Calculated properties

We ran HLE16 on BeHg₃S₄ (I4̄2m) and found that its hole effective mass (harmonic mean over directions) is 0.417 m_0.